Q: What does HSE12s+SOC give for Hf3C2P (P-3m1)?
A: The average DOS within approximately ±0.2 eV of the Fermi level is 0.154 states/eV per atom.

Q: What does HSE06 give for RuLaP (P4/nmm)?
A: The computed energy gap is 0.00 eV.